First-principles data

We ran RPBE on a single Mo adatom on Al(111) with Ti in a quarter of its top layer (remark: the same calculation in r2SCAN+rVV10 missed its lab check on metal adatoms; the added element's arrangement is assumed) and found that its adsorption energy relative to the free atom (negative = bound) is -2.709 eV.
We ran RPBE on a lone V ad-atom on Cu(110) (remark: the same calculation in r2SCAN+rVV10 missed its lab check on metal adatoms; the adatom is metastable, as it's lower once it enters or rearranges the surface) and found that its adsorption energy relative to the free atom (negative = bound) is -3.072 eV.
When an individual Fe atom on the (110) surface of Rh is calculated with RPBE (remark: the same calculation in r2SCAN+rVV10 missed its lab check on metal adatoms), the adsorption energy relative to the free atom (negative = bound) is -4.199 eV.